Calculations on an O atom (bonded to 3 In and 1 Ga; 2.63 Å from the defect) at an O vacancy holding one H (charge -1; as H on metal; the missing O was bonded to 1 In, 1 Ga and 1 Zn; nearest metals In at 1.8 Å, Zn at 1.9 Å, Ga at 2.1 Å, In at 2.7 Å and In at 3.5 Å) in amorphous InGaZnO4 (a-InGaZnO4) with r²SCAN (remark: such values missed their lab check; a learned potential made the glass; it may ionize in a larger cell; metals trap two of the electrons, and in HSE06 such forms are almost never as stable as charge +1) yield a NQCC C_Q for ¹⁷O of 3.03 MHz and a ηQ of 0.76.